[rev-vdW-DF2] orthorhombic ordered Sn0.5Ge0.5Se (No. 26), +1% uniaxial strain parallel to [100]: calculated lowest direct bandgap = 0.819 eV
[HSE06@PBE] rhombohedral ordered Ge0.5Si2.5N4 (No. 166), -3% (0001) biaxial strain, out-of-plane dimension fixed: calculated lowest direct bandgap = 4.110 eV